First-principles data

Formula; Symmetry; Case; Functional; Result; expt.
SiTeS; P21/c; -; r2SCAN+D4; incompressibility 17 GPa; -
CaTiF6; Fm-3m; -; full matrix elements in PBEsol, on HSE06's bands; μp (full-matrix-element calculation) 0.6 cm² V⁻¹ s⁻¹; -
NbSb3O7; P-1, triclinic; -; a fit to the RPA's screening (on r2SCAN's bands); inverse screening length 1.29 Å⁻¹; -
Hf2GeC MAX phase; -; -; the Boltzmann equation for a metal (on r2SCAN's electron-phonon coupling, with PBEsol's spin-orbit correction); "r2SCAN electron mean free path at 300 K, including any spin-orbit correction 5.3 nm; ρph(300 K) from r2SCAN with any SOC correction 29.62 uOhm cm; r2SCAN resistivity of a square wire of width 8 nm at 300 K, including any spin-orbit correction 39.7 uOhm cm; r2SCAN Drude scattering time τ of electrons at 300 K, including any SOC correction 7.2 fs; r2SCAN electrical resistivity anisotropy ratio (max/min, including any SOC correction) 1.39; electrical resistivity due to phonon scattering at 300 K in the direction of highest conductivity (r²SCAN plus any spin-orbit coupling correction) 26.85 uOhm cm"; -
MgCaO2; Pmmn, orthorhombic; -; r²SCAN; cell volume per atom 11.6 Å³/atom; -
AlPtLu; Pnma, orthorhombic; -; r²SCAN; magnetic moment per atom 0.00 μ_B/atom; -
K2TeS2; Cmc21, orthorhombic; -; r²SCAN; clamped-ion dielectric permittivity ε(∞) 5.71; -
Nb2AsS10; P21212, orthorhombic; orbitals: As Nb S; r2SCAN+D4; "S p-projected share of the highest occupied states of the isolated monolayer 28 %; As s-orbital character of the CBM in the freestanding monolayer 18 %; As p-orbital character of the CBM in the freestanding monolayer 4 %; Nb s-orbital character of the CBM in the freestanding monolayer 0.00 %; Nb d character at the conduction band minimum of the free-standing monolayer 16 %; S s-orbital character of the CBM in the freestanding monolayer 2 %"; -
Ga2FeZr6 (21-30); P-62m, hexagonal; -; r²SCAN; surface energy σ 1.75 J/m^2; -
epsilon-Lu2S3; -; -; r2SCAN, averaged at 300 K, over all directions; avg. mh* 1.03 m₀; -
Fe9Ga7O24; P1; -; r2SCAN+U with the gap of HSE06, with independent particles; "film extinction coefficient at 193 nm 1.02; film n at 193 nm 2.01"; -
Mg2SrP2; P-3m1, trigonal; -; HSE; magnetic moment per atom 0.00 μ_B/atom; -
Sn2Cu4Nd3Ge2; Immm, orthorhombic; -; GGA-PBEsol; resistivity of a square wire of width 8 nm at 300 K 29.4 uOhm cm; -
AuAgS; P21/m, monoclinic; -; r²SCAN; calculated E_gap 0.68 eV; -
W3Gd2O12; C2/c, monoclinic; temperature: 300; Boltzmann equation in r2SCAN; "average phonon broadening relative to mode frequency at 300 K from the BTE with the r2SCAN functional 2.74 %; relative coherence contribution to the lattice thermal conductivity at 300 K (BTE, r2SCAN) 21.05 %"; -
Mo3VFeMgO14; P1, triclinic; -; HSE06, on the structure from r2SCAN+U; clamped-ion dielectric permittivity ε(∞) 3.59; -
In2CuAsTe2; I-4m2, tetragonal; -; HSE; "lattice thermal conductivity along the a axis at 300 K from the Boltzmann transport equation with HSE06 9.10 W m⁻¹ K⁻¹; κph,b (300 K, HSE06 BTE) 9.10 W m⁻¹ K⁻¹; phonon thermal conductivity along c at 300 K from Boltzmann transport calculations with the HSE06 hybrid functional 5.93 W m⁻¹ K⁻¹; mean free path above which phonons carry half of the heat at 300 K (Boltzmann transport, HSE06) 104.6 nm; average lattice thermal conductivity without isotope scattering at 300 K from the Boltzmann transport equation using HSE06 8.13 W m⁻¹ K⁻¹; 4ph share of the total scattering rate of heat-carrying phonons at 300 K (HSE06 phonon BTE) 16.2 %"; -
Ga2La; P6/mmm, hexagonal; -; r²SCAN; "density ρ 6.44 g/cc; energy relative to the most stable decomposition products -73 meV/atom; atomization energy per atom 4.02 eV per atom; electronic DOS g(EF) 0.45 per eV per atom"; -
forsterite (Mg2SiO4); Pnma; -; HSE06, on the structure from r2SCAN+U, of the electrons alone, at long wavelengths; "refractive index n (HSE06) 1.639; HSE06 birefringence 0.032"; refractive index = 1.65 (orthorhombic, at 589 nm), size of the birefringence = 0.035 (forsterite, at 589 nm, gamma minus alpha)
BiRhSr; Pnma, orthorhombic; -; r²SCAN; "density ρ 8.79 g/cc; energy relative to the most stable decomposition products 73 meV/atom; atomization energy per atom 3.77 eV per atom; electronic DOS g(EF) 0.58 per eV per atom"; -
Pb2Ag3Cl7; Cm, monoclinic; -; r2SCAN+rVV10; "G 11 GPa; Young's modulus (Y) 31 GPa"; -
BaSn3; P63/mmc; -; r²SCAN; "ratio of the second-largest to the largest principal plasma energy 0.32; α_sol (flat surface) 40 %; luminous transmittance in daylight (10 nm film) 22 %; plasmonic FOM (−Re ε/Im ε) at 250 nm 0.69; R at 250 nm 54 %; reflectivity difference ΔR between polarisations at λ = 250 nm 0 points"; -
AlCuZr4; I422, tetragonal; -; r²SCAN; "width of the photon-energy range with indefinite permittivity 0.00 eV; chroma √(a*² + b*²) 2; CIE L* 82; a* (+ red, − green) -1; b* (yellowness/blueness) 2; lowest plasma energy Ep over electric-field directions 2.20 eV"; -
RuCoS4; P21/c, monoclinic; -; r²SCAN; "G 99 GPa; Young's modulus (Y) 241 GPa"; -